Simulation summary

* W$_4$MoGe$_3$ (I4/mcm): GGA-PBEsol elastic constant C33 383.9 GPa, elastic constant C44 90.07 GPa, Poisson's ratio (Hill average) 0.320, longitudinal speed of sound in a polycrystal 5.188 km/s, transverse speed of sound in a polycrystal 2.668 km/s, elastic Debye temperature 361.5 K
* Ba3Bi2P4 (C2/c): GGA-PBEsol formation energy -0.62 eV per atom
* Rh$_8$Fe (I4/mmm): r2SCAN-L (remark: doubtful: it includes the strain energy of another functional's geometry) formation energy 0.01 eV per atom
* ordered In$_{0.5}$Ga$_{0.5}$S$_{0.5}$Te$_{0.5}$ (Ima2): PET-OMat-S (machine-learned potential) formation energy -0.28 eV per atom